crystal & space group & case & theory & work function [eV] \\
\hline
NiIrO₄ & No. 109 & (100) surface plane, O termination above NiIrO₂ & r²SCAN & 6.48 \\
C14 Laves phase DyOs₂ & - & (0001) surface plane, Os termination above Dy & r²SCAN & 3.12 \\
Ba₃RuO₇ & No. 127 & (101) surface plane, BaO termination above O & r²SCAN & 4.67 \\
La₃Au₃Bi₄ & No. 220 & (211) surface plane, Bi termination above La & r2SCAN+rVV10 & 3.81 \\
TmCuAs₂ & No. 129 & (102) surface plane, CuAs termination above Tm & r²SCAN & 4.07 \\
ZrRh₂Pt & No. 123 & (100) surface plane, ZrRh termination above RhPt & r²SCAN & 4.53 \\
Ca2Pt7AlP3 & I-4m2 & (001) surface, ending in half a plane of Ca over Pt & r²SCAN & 3.44 \\
LaAg₈Al₄ & No. 139 & (110) surface plane, 2 Al termination above 2 Ag & r²SCAN & 4.58 \\
Heusler MgNi₂In & No. 225 & (111) surface plane, Ni termination above In & r²SCAN & 4.50 \\
A-site-ordered perovskite PrCu₃Ru₄O₁₂ & - & (110) surface plane, half a plane of O termination above O & r²SCAN & 4.78 \\
SrNiGe₃ & No. 107 & (101) surface plane, half a plane of Sr termination above Ge and Ni & r²SCAN & 2.71 \\
Mg₃PdAu₂Ga₃ & No. 189 & (101̄0) surface plane, Mg termination above Au & r²SCAN & 4.24 \\
YCu₂Si₂ & No. 139 & (001) surface plane, Y termination above Si & r²SCAN & 2.29 \\
Ti₃Ni₄P₄ & No. 6 & (001) surface plane, half a plane of P termination above Ni, Ni, P and Ti & r²SCAN & 4.85 \\
TiCuSn & No. 186 & (101̄0) surface plane, CuSn termination above 2 Ti & r²SCAN & 4.50 \\
L12 ZrIr₃ & - & (100) surface plane, 2 Ir termination above ZrIr & r²SCAN & 5.04 \\
Zr6NiGa2 & P-62m & (11-20) surface, ending in Zr over 2 Zr & r²SCAN & 3.61 \\
Zr₂RuAl₃ & No. 194 & (101̄0) surface plane, Zr₂Al termination above 2 Al & r²SCAN & 3.66 \\
CoPt₂ & No. 139 & (001) surface plane, Pt termination above Co & r²SCAN & 5.23 \\
cubic GaMo₄Se₈ & - & (311) surface plane, Mo (out of GaMo) termination above 2 Se and Mo & r²SCAN & 4.06 \\
Hf₂Pt₃ & No. 139 & (001) surface plane, half a plane of Pt termination above Hf & r²SCAN & 4.34 \\
AgRu₂(P₂O₇)₂ & No. 2 & (010) surface plane, half a plane of O termination above O, P, 2 O, Ru, 2 O, P, O, PO, 2 O and O & r²SCAN & 8.40 \\
Ba₇Al₁₀ & No. 166 & (0001) surface plane, Ba termination above Al & r²SCAN & 2.06 \\
Ca₅Si₄ & No. 12 & (001) surface plane, half a plane of Ca termination above CaSi & r²SCAN & 2.93 \\